Calculated properties

Task: estimate the GGA-PBE result for FeCoRhAl (space group F$\bar{4}$3m).
Answer: magnetic moment 1.2 μB/atom